1. the reaction CHCC* → CH* + C2* on Co/Si-terminated CoSi(100): optB88-vdW//rev-vdW-DF2 (remark: not checked against measurements) surface reaction energy ΔE, each adsorbate in its own cell 0.51 eV
2. isolated neutral Ca–Nb diatomic system, lowest state identified, spin-unrestricted SCF: scalar-relativistic r²SCAN (remark: spin-contaminated, so the true ground state's may differ) 2M_S at R = 2.2 Å 5, 2M_S at R = 2.4 Å 5
3. 3C-SiC (No. 216), substitutional Al impurity at the C site (Al_C), +3 charge state with 2 unpaired electrons, Al displaced to an interstitial-like position next to a vacancy: hybrid DFT (HSE06) (remark: its small supercell probably lowers the symmetry; from a small supercell, whose images affect the defect strongly) length of each of the 3 shortest Al–C contacts, counting neighbors of Al and of its unrelaxed position 2.06 angstrom, Al–C stretching force constant for the 3 nearest C atoms among the neighbors of Al and of its initial site 4.8 eV/Å², length of each of the 3 shortest Al–Si contacts, counting neighbors of Al and of its unrelaxed position 2.27 angstrom, Al–Si stretching force constant for the 3 nearest Si atoms among the neighbors of Al and of its initial site 11.3 eV/Å², Al–Si distance (4th nearest Si among the neighbors of Al and of its original site) 3.46 angstrom, Al–Si bond-stretching force constant (4th closest Si atom among the neighbours of Al and of its original site) 0.4 eV/Å²
4. Ru(0001) with adsorbed N2H4 and no other surface species or termination layer, non-dissociative adsorption, θ = 0.99 nm⁻²: RPBE (remark: the same calculation in r2SCAN+rVV10 missed its lab check) binding energy to the surface (negative if bound) -0.84 eV
5. orthorhombic HfO2 (No. 29), Si diffusing interstitially, path: the lowest for long-range travel along one line, charge 0: hybrid DFT (HSE06) (remark: a rival form or path lies close; not checked against measurements) lowest principal value of the elastic dipole difference, saddle point minus orientation-averaged ground state (positive = expansive) 6.3 eV, ΔP2 (ΔP1 ≤ ΔP2 ≤ ΔP3), principal values of the saddle-point elastic dipole minus the orientation-averaged ground-state dipole, positive = expansive 13.8 eV, largest principal value of the saddle-point elastic dipole tensor relative to the orientationally averaged ground-state dipole tensor (positive for lattice expansion) 22.8 eV
6. rock-salt SnP (Fm-3m): DFT (PBEsol) (remark: not checked against measurements) ballistic conductance per unit area across the (001) plane 0.754 ×10¹⁵ S/m², ballistic conductance per unit area across the (110) plane 0.858 ×10¹⁵ S/m², ballistic conductance per unit area across the (111) plane 0.902 ×10¹⁵ S/m², ⟨G/A⟩ in the ballistic limit, averaged over all plane normals 0.842 ×10¹⁵ S/m²
7. gaseous ZrF4(CO), name: carbonyltetrafluorozirconium: r²SCAN-D4//ωB97X-D3(BJ) (remark: not checked against measurements) vertical ionization energy 13.03 eV, electron affinity (adiabatic) 1.34 eV, vertical detachment energy of the anion 2.49 eV
8. bare Mo(110) surface, bis(2,4-dimethylpentadienyl)ruthenium adsorbed, cell footprint 1.12 nm²: optB88-vdW//r²SCAN+rVV10 (remark: not checked against measurements; the adsorbed molecule has a nearly broken bond) molecular adsorption energy (negative if bound) -3.86 eV
9. protonolysis reaction NiCl2(g) + CH3OH(g) → Ni(CH3O)Cl(g) + HCl(g): collision-limit rate theory on ωB97M-V//ωB97X-D3(BJ) (remark: this method missed its lab check on rates; no saddle was found, and the real rate may be far lower) log10 k∞ at 100 °C (upper limit, k∞ in cm³ molecule⁻¹ s⁻¹) -16.7, log10 k∞ at 200 °C (upper limit, k∞ in cm³ molecule⁻¹ s⁻¹) -15.0, log10 k∞ at 300 °C (upper limit, k∞ in cm³ molecule⁻¹ s⁻¹) -13.9, log10 k∞ at 400 °C (upper limit, k∞ in cm³ molecule⁻¹ s⁻¹) -13.1
10. amorphous In-Ga-Zn oxide (In:Ga:Zn = 2:1:2), O atom (neighbours Ga at 1.79 Å (which has 4 O), In at 2.10 Å (5 O), In at 2.10 Å (5 O); 2.12 Å from the defect) at an O vacancy (charge +1; the missing O was bonded to 2 In, 1 Ga and 1 Zn; nearest metals Zn at 1.9 Å, In at 2.2 Å, Ga at 2.4 Å, In at 2.6 Å and Zn at 3.1 Å): HSE06 on r²SCAN geometries (remark: a learned potential made the glass; it may ionize in a larger cell; this form is never the stable one in HSE06) atomic s spin population ρs in the PAW sphere 0.006 electrons, spin-up minus spin-down p occupancy of the atom's PAW sphere 0.028 electrons
11. hexagonal LuRu3B2 (No. 191): hybrid DFT (HSE06) (remark: not checked against measurements; the lattice has imaginary phonons at 295 K in one or more functionals; this method has a lower state, which isn't used) resistivity–mean free path product for transport along a, constant-λ approximation 12.7 ×10⁻¹⁶ Ω m², ρ₀λ product along c (constant mean free path approximation) 7.54 ×10⁻¹⁶ Ω m², direction-averaged ρ₀λ product (constant mean free path approximation) 10.3 ×10⁻¹⁶ Ω m²
12. low-density amorphous InGaZnO4 (5.53 g/cm³), O atom (neighbours Ga at 1.85 Å (which has 4 O), In at 2.08 Å (5 O), In at 2.19 Å (4 O); 3.0 Å from the defect) at an O vacancy holding one H (charge 0; as H on metal; the missing O was bonded to 2 In and 1 Ga; nearest metals In at 1.9 Å, Ga at 2.0 Å, In at 2.2 Å, Zn at 3.9 Å and Zn at 3.9 Å): LAK on r²SCAN geometries (remark: a learned potential made the glass; this form is never the stable one in HSE06) atomic s spin population ρs in the PAW sphere 0.007 electrons, spin-up minus spin-down p occupancy of the atom's PAW sphere 0.051 electrons
13. isolated neutral Ca–Pd diatomic system, lowest state identified, atoms colliding head-on, vs. initial relative kinetic energy: scalar-relativistic Hartree-Fock (remark: not checked against measurements) minimum approach distance at an energy of 3000 eV 0.4008 angstrom
14. NiSi (Pnma), interstitial Si, having pushed one Ni off its site: RPBE + defect scattering theory (remark: not checked against measurements; less reliable, as a host atom has left its site) isotropic average of the dilute-limit defect resistivity per at.% 28.7 μΩ cm per at.%
15. bare Cu(111) surface, reaction Hf(NEtMe)4 → C12H31HfN4* + H* (by C-H scission; Hf(NEtMe)4 = tetrakis(ethylmethylamido)hafnium) at a full inhibitor layer of pyridine (bound by pyridine → C5H4N* + ½ H2; 4.7 per nm²), A = 1.48 nm², P = 10 Pa: transition-state theory on r²SCAN+rVV10 (remark: not checked against measurements; a higher saddle may lie on the way; the inhibitors move aside, over an unknown barrier; with estimated vibrations) Arrhenius parameter Ea for the rate constant from the adsorbed state at 250 °C 2.50 eV, log10 of the pre-exponential factor for the reaction from the adsorbed state in s⁻¹ at 250 °C 12.4, log10 of the surface reaction rate constant relative to the adsorbed state, k in s⁻¹, T = 250 °C -11.7, log10 of the reverse rate constant in s⁻¹ at 250 °C 9.4, log10 of the reaction probability at 250 °C -26.2
16. wurtzite GaN (P63mc), vacancy of Ga next to interstitial H, charge -1, C1 but nearly Cs symmetry: DFT (r2SCAN) d(H–N) at the defect 1.030 angstrom, H···A distance (A = nearest acceptor faced by the defect H, here N) 2.506 angstrom, total spin magnetic moment 1 μB
17. the transition state of the gas-phase protolysis Ru(EtCp)(dmpd) + HI → Ru(EtCp)I + Hdmpd, singlet path, step 2 of 2; Hdmpd: 2,4-dimethyl-1,3-pentadiene, dmpd: 2,4-dimethylpentadienyl: ωB97X-D3(BJ) imag. freq. (abs. value) 189 cm⁻¹, Hirshfeld charge of the first reactant fragment 0.55 e
18. polar orthorhombic (Pca21) HfO2 with La on 6.25% of the cation sites, Gd on 6.25% of the cation sites and compensating vacancies on 3.12% of the O sites, stress-free, one quasi-random Hf28La2Gd2O62 cell: DFT (PBEsol) (remark: not checked against measurements) a-axis lattice parameter 5.237 angstrom, unit-cell edge b 5.090 angstrom, c-axis lattice parameter 5.132 angstrom
19. the reaction SiBr3Cl* → SiBr3* + Cl* on Si-terminated NbSi2(10-12): RPBE//rev-vdW-DF2 (remark: the path may rise further; only an estimate, as no saddle converged) energy of the activated complex relative to the reactant in the gas phase 0.89 eV
20. transition state of the gas-phase ligand exchange NbH3Cp2 + Al(CH3)3 → NbH2(CH3)Cp2 + AlH(CH3)2, singlet pathway: ωB97X-D3(BJ) breaking Nb–H bond length 2.37 angstrom, Nb–H Mayer BO (bond being broken) 0.33, breaking Al–C bond length 2.04 angstrom, Al–C Mayer BO (bond being broken) 0.83, Nb-C distance (forming bond) 3.03 angstrom, Nb–C Mayer bond order (forming bond) 0.27
21. the gas-phase dissociation B(PH3) → B + PH3: ωB97M-V//ωB97X-D3(BJ) (remark: not checked against measurements; a ground state's spin is unsure) bond dissociation energy D_0 0.38 eV
22. bare Si(100), with buckled dimers (p(2×2)) versus dried amorphous SiO2, with strained, exposed Si and 1.4 free OH per nm², initial uptake of Ge2H6 with no inhibitor, precursor at 10 Pa: transition-state theory on r²SCAN+rVV10 (no better than guessing on published processes) (remark: this method missed its lab check on sticking probabilities; first steps on ideal surfaces, not a film's selectivity; one patch of a glass that a learned potential made; the limits are for a further step that takes 1 s or no time; the slab has a lower form; this approach missed its lab check on selectivity) lower bound on the number of orders of magnitude by which the uptake rate on bare Si exceeds that on dried SiO2 at 400 °C 6.2, lower bound on the number of orders of magnitude by which the uptake rate on bare Si exceeds that on dried SiO2 at 500 °C 5.8, lower bound on the number of orders of magnitude by which the uptake rate on bare Si exceeds that on dried SiO2 at 600 °C 4.4, upper limit of log10 uptake-rate selectivity for bare Si over dried SiO2 at 400 °C 9.5, upper limit of log10 uptake-rate selectivity for bare Si over dried SiO2 at 500 °C 9.0, upper limit of log10 uptake-rate selectivity for bare Si over dried SiO2 at 600 °C 9.7
23. amorphous SiO2 surface with an OH density of 4.1 nm⁻², MoO2Br2 adsorbed on a full inhibitor layer of acetic acid (bound by AcOH + OH* → C2H3O2* + H2O; 3.4 per nm²), less one molecule per cell,, cell footprint 1.45 nm²: transition-state theory on HSE06-D3(BJ)//r²SCAN+rVV10 (remark: not checked against measurements; one patch of a glass that a learned potential made; the slab has a lower form; with estimated vibrations) Arrhenius desorption activation energy of the intact molecule at 400 °C 0.91 eV, base-10 logarithm of the rate constant for desorption of the intact molecule in s⁻¹ at 250 °C 8.9, base-10 logarithm of the rate constant for desorption of the intact molecule in s⁻¹ at 400 °C 10.9, base-10 logarithm of the rate constant for desorption of the intact molecule in s⁻¹ at 550 °C 12.1
24. WOCl4 on hydroxylated monoclinic ZrO2(-111) with 4.5 bridging OH per nm², non-dissociative adsorption, θ = 0.75 nm⁻²: r²SCAN+rVV10 (remark: a bond of the surface opens) shortest Cl_ads–Zr_surf bond distance 2.66 angstrom, shortest W_ads–O_surf bond distance 2.05 angstrom, shortest H···O hydrogen-bond distance (surface O-H donor) 1.82 angstrom, largest W-Cl bond length change, adsorbed minus free molecule 0.297 angstrom, largest W-O bond length change, adsorbed minus free molecule 0.029 angstrom
25. tetragonal CaNi2Si2 (No. 139): DFT (r2SCAN) (remark: not checked against measurements) total Fermi surface area, summed over both spins 32.3 Å⁻², vF (Fermi-surface average) 5.85 ×10⁵ m/s, Fermi-level DOS per atom 0.542 states/(eV atom)
26. hexagonal TaSi2 (No. 180), substitutional Pt impurity at the Ta site (Pt_Ta), chemical potentials bounded by the elemental phases or spontaneous vacancy formation, competing compounds not considered: optB86b-vdW on r²SCAN geometries (remark: not checked against measurements) solution energy of Pt under Ta-rich conditions, relative to bulk Pt 1.83 eV, solution energy of Pt under Si-rich conditions, relative to bulk Pt 0.47 eV
27. gas-phase reaction Pb(NMe2)2 → Pb(NMe2) + NMe2: a collision-limit estimate on ωB97M-V//PBE0-D3(BJ) (remark: not checked against measurements) log10 of the upper limit to the high-pressure-limit rate constant (s⁻¹) at 200 °C -1.5, log10 of the upper limit to the high-pressure-limit rate constant (s⁻¹) at 300 °C 2.1, log10 of the upper limit to the high-pressure-limit rate constant (s⁻¹) at 400 °C 4.6
28. hexagonal TaN (No. 187), free-standing (0001) nanofilm (thickness 2.16 nm), 15 atomic layers, symmetric Ta termination: DFT (r2SCAN) (remark: magnetic here, unlike the bulk, perhaps spuriously) geometry-optimised interlayer separation (layers 1 and 2 from the top) 1.470 angstrom, geometry-optimised interlayer separation (layers 2 and 3 from the top) 1.416 angstrom, geometry-optimised interlayer separation (layers 3 and 4 from the top) 1.452 angstrom
29. indium zinc oxide (amorphous, 1 In per 5 Zn), Zn atom (bonded to 3 O and 1 H; to 3 O without the defect; 1.70 Å from the defect) at interstitial H (charge -1; as H on metal; nearest metals Zn at 1.6 Å, Zn at 1.7 Å, Zn at 2.7 Å, Zn at 2.8 Å and In at 2.8 Å): LAK on r²SCAN geometries (remark: such values missed their lab check; a learned potential made the glass; usually not the lowest form at this charge; the sign means little, as η is near 1) ⁶⁷Zn NMR quadrupolar coupling parameter C_Q -18.2 MHz
30. La7Pt3 (P63mc), r2SCAN structure: r²SCAN with spin–orbit coupling + Boltzmann transport with a constant mean free path (remark: the same calculation in r2SCAN missed its lab check; the mean Hall coefficient's sign depends on the scattering that is assumed) Hall carrier concentration nH at 295 K (from the magnitude of the mean RH) 1.27 ×10²² cm⁻³, carrier Hall mobility normalised to a mean free path of 1 nm at 295 K 1.28 cm2/V·s
31. the gas-phase dissociative ionization e⁻ + VCl3(NMe2) → VCl2(NMe2) + Cl⁺ + 2 e⁻: ωB97M-V//ωB97X-D3(BJ) (remark: not checked against measurements) reaction threshold energy from thermochemistry at 0 K 16.27 eV
32. amorphous SiC:H dielectric whose H atomic fraction is 42% (represented by Si40C44H60), reaction Si-H + NH3 → Si-NH2 + H2 of one molecule with one Si-H bond, at one 1.49 Å bond picked as typical, with the attacked Si bonded to 1 H, 2 C and 1 Si, and the leaving H to 1 Si: r²SCAN+rVV10 (remark: barely checked against measurements; the glass is a bond-switching model; probably about 0.2 eV too low, to judge by coupled cluster on molecules) energy of the transition state with respect to the separated reactants (free molecule and glass) 1.85 eV, ΔE‡ relative to the molecule's lowest minimum beside the bond 1.99 eV